DFT results

Formula, Space group, System, Method, Remark, Result, observed
Zr10NiSnSb4, I422, -, r2SCAN, the magnetic order is undecided, net magnetization 0.00 μB per atom, -
YRh2As, Pnma, (101) surface, r2SCAN, -, r2SCAN molecular adsorption energy of CH4 -0.26 eV, -
rhombohedral Zr4Mn3Fe3Ni2, R-3m, -, r2SCAN, -, modulus of rigidity (G) 73 GPa; E 181 GPa, -
Pd4AgHg3, Cmmm, -, r2SCAN, -, volume per atom 17.1 Å3/atom, -
CsAsO3, P21/c, -, HSE06, -, calculated bandgap 5.58 eV, -
monoclinic copper pyroarsenate, C2/c, -, r2SCAN+U, -, bulk modulus B 77 GPa, -
triclinic La3YSi4O13, P-1, neutral silicon vacancy defect, r2SCAN, -, ΔM_tot per vacancy 0.00 Bohr magnetons, -
PtGe3O8, C2/m, (001) surface, PBEsol, may be polar, surface energy per unit area 1.36 J m⁻², -
monoclinic Ca5Mn4FeO10, C2/m, -, r2SCAN+U, -, D_calc 4.34 g cm⁻³; formation energy ΔEcp relative to the most competing phases 30 meV/atom, -
G-phase V6Ni16Si7, -, boron interstitial, r2SCAN, -, total magnetic moment of the cell with one extra B atom relative to the pristine cell -0.72 Bohr magnetons, -
orthorhombic AlNbCl8, Cmcm, -, HSE06, -, calculated min. direct gap 3.29 eV; calculated SOC-corrected band gap 3.24 eV, -
hexagonal SnGe4Si3, P63mc, -, r2SCAN+rVV10, -, volume per atom 22.7 Å3/atom, -
rhombohedral Li5Zn2N3, R-3m, -, r2SCAN, -, D_calc 3.47 g cm⁻³; formation energy ΔEcp relative to the most competing phases 19 meV/atom; cohesive energy of the solid 2.95 eV per atom, -
rhombohedral nickel(III) oxide, R-3c, -, r2SCAN, -, D_calc 6.17 g cm⁻³; cohesive energy of the solid 4.63 eV per atom; N(EF) 0.32 per eV per atom, Ni2O3 (phase not stated): density 4.83 g/cm³
Cd2Sb2O7, Fd-3m, -, r2SCAN, -, net magnetization 0.00 μB per atom, -
monoclinic BiO(HCO3), C2/m, -, HSE06, -, calculated min. direct gap 4.61 eV, -